Crystal; Space group; System; Theory; Remark; Result
monoclinic GaPdMg; P21/c, no. 14; -; PBEsol; without LO-TO splitting; highest-frequency Γ mode without LO–TO splitting 260 cm-1
trigonal CdAgNaSeS; P3m1, no. 156; [1-100] axis strained uniaxially by -1.5%; r2SCAN; -; "strain energy 0.843 meV per atom; axial stress under uniaxial loading (tensile positive) -0.734 GPa"
trigonal AlOsKH6; P312, no. 149; -; HSE06; doubtful; orientationally averaged effective hole mass (harmonic average) 5.950 m0
W3Si5C8; P3m1; -; PBEsol; -; DOS within ~0.4 eV of EF 0.370 states/eV per atom
TlSiP; R3m; -; HSE06; -; "calculated minimum vertical band gap 0.465 eV; orientationally averaged effective hole mass (harmonic average) 0.107 m0"
monoclinic SnSi4O9; C2, no. 5; -; r2SCAN+rVV10; doubtful; orientationally averaged effective hole mass (harmonic average) 2.787 m0
orthorhombic BiLi9Sb2; Immm, no. 71; -1.5% (001) biaxial strain; SevenNet-l3i5 (machine-learned potential); -; V/N 17.7 Å3/atom
monoclinic C6H2Cl4; P21/c, no. 14; -; HSE06+D3(BJ); -; electron effective mass m* 1.98 m0
SiSn; P63mc; -; PBEsol; doubtful: the gap is so narrow that the bands may be crossed or inverted; calculated minimum vertical band gap 0.130 eV
orthorhombic Ag3Ni5; Fmmm, no. 69; -; TM; -; "DOS within ~0.2 eV of EF 1.108 states/eV per atom; spin polarization around the Fermi energy -67.26 %; largest single-site spin moment (m_max) 0.611 Bohr magnetons"
tetragonal GdTe2; P4/nmm, no. 129; -; WC; -; magnetic moment 2.30 μ_B/atom
tetragonal Cu8U3ScSi8; I4mm, no. 107; +4.5% (001) biaxial strain; BEEF-vdW; -; "DOS within ~0.4 eV of EF 0.928 states/eV per atom; spin polarization around the Fermi energy 60.63 %; largest single-site spin moment (m_max) 2.166 Bohr magnetons"
orthorhombic Zn2PbO3; Immm, no. 71; under an applied pressure of 5 GPa; r2SCAN; -; electron effective mass m* 0.86 m0
CH4N2S; P21/c; -; rVV10; -; calculated band gap Eg 4.07 eV
La2YO2; I4/mmm; -; r2SCAN; -; "mass density 4.495 g cm⁻³; avg. NN distance rNN 2.703 angstrom; lattice parameter along the a axis 4.051 angstrom; lattice parameter c 17.95 angstrom; average distance from the Y site to its 20 nearest neighbors 4.517 angstrom"
Ge2H12B2N2; P21/c; -; r2SCAN+rVV10; -; "lattice parameter along the a axis 4.463 angstrom; unit cell dimension b 7.596 angstrom; lattice parameter c 10.85 angstrom; mass density 2.030 g cm⁻³; avg. NN distance rNN 1.256 angstrom; ∠(a, c) of the conventional cell 113.0 °"